Computed values

| compound | theory | remark | log10 of an upper bound on the rate constant in cm³ molecule⁻¹ s⁻¹ (100 °C, high-pressure limit) | log10 of an upper bound on the rate constant in cm³ molecule⁻¹ s⁻¹ (200 °C, high-pressure limit) | log10 of an upper bound on the rate constant in cm³ molecule⁻¹ s⁻¹ (300 °C, high-pressure limit) | log10 of an upper bound on the rate constant in cm³ molecule⁻¹ s⁻¹ (400 °C, high-pressure limit) |
|---|---|---|---|---|---|---|
| the gas-phase ligand exchange WBr5 + Al(CH3)2Cl → WBr4Cl + Al(CH3)2Br | collision-limit rate theory on r²SCAN-D4//ωB97X-D3(BJ) | not checked against measurements; no saddle was found, and the real rate may be far lower; strong spin-orbit coupling is left out | -9.9 | -9.9 | -9.8 | -9.8 |
| gas-phase proton-transfer reaction Al(NH2)F2 + NH3 → Al(NH2)2F + HF | collision-limit rate theory on PBE0-D3(BJ)//ωB97X-D3(BJ) | the same calculation in ωB97M-V missed its lab check on rates; no saddle was found, and the real rate may be far lower; the pair may be trapped as a complex | -21.7 | -19.0 | -17.2 | -15.9 |